Calculated properties

In2Ga6P7As (R3m, no. 160), gallium-site cadmium (site 6 of 6), 1 out of 18 | r2SCAN+SOC (remark: doubtful: it includes the strain energy of another functional's geometry) | ΔE_sub: 1.46 eV
(100)-oriented Mn4RhCo3 surface (I4/mmm, no. 139), slab thickness = 6.1 Å | PET-OMat-S (machine-learned potential) | specific surface energy: 2.26 J m⁻²